Calculated properties

- Al2CaS2Se2 (#66), gap: HSE06, wavelength: 589, thickness: 500: an independent-particle absorption spectrum (r2SCAN, shifted to HSE06's gap) calculated absorption onset offset E_onset − E_g 0.38 eV, n(589 nm) 2.31, birefringence at 589 nm 0.134
- Ag3AsS4 (#31), gap: HSE06, wavelength: 589, thickness: 500: an independent-particle absorption spectrum (r2SCAN+rVV10, shifted to HSE06's gap) calculated absorption onset offset E_onset − E_g 0.13 eV, n(589 nm) 3.10, birefringence at 589 nm 0.083
- Al4C4Si (#62), gap: HSE06, wavelength: 589, thickness: 500: an independent-particle absorption spectrum (r2SCAN, shifted to HSE06's gap) calculated absorption onset offset E_onset − E_g 1.45 eV, n(589 nm) 2.71, birefringence at 589 nm 0.209